First-principles data

methylated amorphous SiO<sub>2</sub> with 2.8 Si-CH<sub>3</sub>/nm² and 1.4 OH/nm² (model of SiOCH), Si(NCO)4 adsorbed, A = 1.45 nm² per cell / transition-state theory on r2SCAN+rVV10 (remark: not checked against measurements; one patch of a glass that a learned potential made; the slab may have a lower form) / Arrhenius activation energy of molecular desorption (250 °C): 0.82 eV / log10 of the prefactor of molecular desorption in s⁻¹ (250 °C): 19.5 / log10 of the rate constant of molecular desorption in s⁻¹ (150 °C): 9.7 / log10 of the rate constant of molecular desorption in s⁻¹ (250 °C): 11.6 / log10 of the rate constant of molecular desorption in s⁻¹ (350 °C): 12.8
clean TiN (100) facet, tricarbonyl(trimethylenemethane)ruthenium adsorbed on a full inhibitor layer of diethyl sulfide (bound by Et2S → C2H5S* + C2H5*; 2.2 per nm²), less one molecule per cell,, A = 1.78 nm² per cell / transition-state theory on optB88-vdW//r2SCAN+rVV10 (remark: not checked against measurements; with estimated vibrations) / Arrhenius activation energy of molecular desorption (250 °C): 1.17 eV / log10 of the rate constant of molecular desorption in s⁻¹ (150 °C): 5.4 / log10 of the rate constant of molecular desorption in s⁻¹ (250 °C): 8.1 / log10 of the rate constant of molecular desorption in s⁻¹ (350 °C): 9.9
pristine Cu(111), bis(1-dimethylamino-2-propoxo)copper adsorbed, A = 1.48 nm² per cell / transition-state theory on r2SCAN+rVV10 (remark: a lower, reacted state exists) / Arrhenius activation energy of molecular desorption (250 °C): 2.62 eV / log10 of the prefactor of molecular desorption in s⁻¹ (250 °C): 18.5 / log10 of the rate constant of molecular desorption in s⁻¹ (150 °C): -12.7 / log10 of the rate constant of molecular desorption in s⁻¹ (250 °C): -6.7 / log10 of the rate constant of molecular desorption in s⁻¹ (350 °C): -2.7 / log10 of the rate constant of molecular desorption in s⁻¹ (450 °C): 0.2
amorphous Si3N4 with 4.3 NH2 and 4.3 NH per nm², carrying the product of N-H* + Ru(EtCp)(NC4H4) → N-Ru(EtCp)* + pyrrole, H2 adsorbed, A = 1.16 nm² per cell / transition-state theory on optB88-vdW//r2SCAN+rVV10 (remark: not checked against measurements; one patch of a glass that a learned potential made; the precursor's own reaction is doubtful; the slab has a lower form) / Arrhenius activation energy of molecular desorption (250 °C): 0.04 eV / log10 of the rate constant of molecular desorption in s⁻¹ (150 °C): 12.4 / log10 of the rate constant of molecular desorption in s⁻¹ (250 °C): 12.5 / log10 of the rate constant of molecular desorption in s⁻¹ (350 °C): 12.5 / log10 of the rate constant of molecular desorption in s⁻¹ (450 °C): 12.6
model native oxide of Mo: a-MoO<sub>3</sub>, 4.1 OH nm⁻², bis(ethylcyclopentadienyl)ruthenium adsorbed on a full inhibitor layer of (dimethylamino)trimethylsilane (bound by SiMe3(NMe2) + H* → SiC3H9* + C2H7N; 2.7 per nm²), A = 1.46 nm² per cell / transition-state theory on optB88-vdW//r2SCAN+rVV10 (remark: not checked against measurements; one patch of a glass that a learned potential made; with estimated vibrations) / Arrhenius activation energy of molecular desorption (250 °C): 0.91 eV / log10 of the rate constant of molecular desorption in s⁻¹ (150 °C): 7.4 / log10 of the rate constant of molecular desorption in s⁻¹ (250 °C): 9.5 / log10 of the rate constant of molecular desorption in s⁻¹ (350 °C): 10.9
bare Mo(110), AlCl3 adsorbed, 1.12 nm² cell / transition-state theory on rev-vdW-DF2//r2SCAN+rVV10 (remark: this method missed its lab check on desorption) / Arrhenius activation energy of molecular desorption (250 °C): 2.57 eV / log10 of the rate constant of molecular desorption in s⁻¹ (150 °C): -14.3 / log10 of the rate constant of molecular desorption in s⁻¹ (250 °C): -8.4 / log10 of the rate constant of molecular desorption in s⁻¹ (350 °C): -4.5 / log10 of the rate constant of molecular desorption in s⁻¹ (450 °C): -1.7
bare WC(0001) with an outermost W layer, MoO2Cl2 adsorbed on a full inhibitor layer of aniline (bound by aniline → C6H6N* + ½ H2; 3.4 per nm²), less one molecule per cell,, A = 0.88 nm² per cell / transition-state theory on optB88-vdW//r2SCAN+rVV10 (remark: not checked against measurements; the layer has a lower form; with estimated vibrations) / Arrhenius activation energy of molecular desorption (400 °C): 4.25 eV / log10 of the rate constant of molecular desorption in s⁻¹ (250 °C): -22.5 / log10 of the rate constant of molecular desorption in s⁻¹ (400 °C): -13.4 / log10 of the rate constant of molecular desorption in s⁻¹ (550 °C): -7.6
surface-hydroxylated (-111)-oriented monoclinic HfO<sub>2</sub> carrying 2.3 terminally bound and 2.3 bridged OH per nm², bis(ethylcyclopentadienyl)ruthenium adsorbed on a full inhibitor layer of aniline (bound by aniline + OH* → C6H6N* + H2O; 4.6 per nm²), less one molecule per cell,, A = 1.31 nm² per cell / transition-state theory on HSE06-D3(BJ)//r2SCAN+rVV10 (remark: not checked against measurements; with estimated vibrations) / Arrhenius activation energy of molecular desorption (250 °C): 0.73 eV / log10 of the rate constant of molecular desorption in s⁻¹ (150 °C): 9.6 / log10 of the rate constant of molecular desorption in s⁻¹ (250 °C): 11.2 / log10 of the rate constant of molecular desorption in s⁻¹ (350 °C): 12.3